Calculated properties

- TiSnS3Te (P3m1), +1% biaxial strain in the (0001) plane, other dimensions held: LAK (remark: doubtful) density of states within about 0.2 eV of the Fermi level 0.127 states/eV per atom
- CoRh (R-3m), -3% biaxial strain in the (0001) plane: PBE density of states within about 0.2 eV of the Fermi level 1.449 states/eV per atom, mean Fermi velocity 3.565 10⁵ m/s, spin polarisation near the Fermi level -23.81 %, largest spin moment on one atom 1.801 μB, energy relative to the unstrained cell 40.05 meV/atom, mean in-plane stress, positive in tension -17.85 GPa
- As2Pd2Sr (I4/mmm), +3% biaxial strain in the (001) plane: PBE (remark: doubtful: the k-mesh, or the interpolation on it, may be too coarse) density of states within about 0.2 eV of the Fermi level 0.405 states/eV per atom
- C2NbV (P-6m2), -1% biaxial strain in the (0001) plane: PBE density of states within about 0.2 eV of the Fermi level 0.557 states/eV per atom, mean Fermi velocity 3.778 10⁵ m/s, energy relative to the unstrained cell 3.128 meV/atom, mean in-plane stress, positive in tension -4.636 GPa